Task: estimate the r²SCAN+rVV10 result for a Zr atom (bonded to 3 N and 5 C, and to 2 O of the surface) of intact adsorbed ZrCp(NMe2)3 on half-monolayer (2×1) phase of O in triply coordinated sites on Mo(110) (coverage 0.89 per nm²) (remark: at best metastable, as a reacted form is lower).
Answer: vertical position with respect to the top non-H surface atom prior to adsorption 1.8 Å

Q: What does r²SCAN+rVV10 give for an F atom (in C4F5; bonded to C; F-C 1.30 Å; one of 2 alike) of reacted hexafluorobutadiene (split into C4F5 (on Hf and O) and F (on Hf)) on clean m-HfO2(-111) (coverage 0.76 per nm²) (remark: other products may be lower)?
A: The vertical position with respect to the top non-H surface atom prior to adsorption is 3.9 Å.

Q: What does r²SCAN+rVV10 give for a Cl atom (bonded to Ta; Cl-Ta 2.25 Å) of intact adsorbed TaCl5 on (101) surface of α-cristobalite SiO2 with a single-silanol density of 4.9 nm⁻² (coverage 0.61 per nm²)?
A: The vertical position with respect to the top non-H surface atom prior to adsorption is 4.0 Å.

Q: What does r²SCAN+rVV10 give for an O atom (in O4Ru; bonded to Ru, and to 2 Si of the surface; O-Ru 2.26 Å, O-surface Si 1.65 to 1.72 Å; one of 2 alike) of reacted RuO4 (split into Ru (on Si) and 4 × O (on Si)) on Cl-terminated Si(100)-(2×1) (one Cl per dimer atom) (coverage 0.85 per nm²) (remark: other products may be lower)?
A: The vertical position with respect to the top non-H surface atom prior to adsorption is -1.6 Å.